{"formula": "clean Mo(110) surface versus an a-SiO₂ surface with 4.1 OH groups per nm²", "case": "initial uptake of tricarbonyl(trimethylenemethane)ruthenium after the inhibitor butanal (100 Pa; a full layer wherever it stays), precursor partial pressure 10 Pa", "xc": "transition-state theory on optB88-vdW//r²SCAN+rVV10 (no better than guessing on published processes)", "remark": "r2SCAN+rVV10 missed its lab check on sticking probabilities; first steps on ideal surfaces, not a film's selectivity; one patch of a glass that a learned potential made; the reference surface relaxed to a lower form; the slab has a lower form; this approach missed its lab check on selectivity; uptake on Mo(110) may be too high", "log10 of the uptake rate ratio of Mo(110) to SiO₂ at 150 °C": -34.7}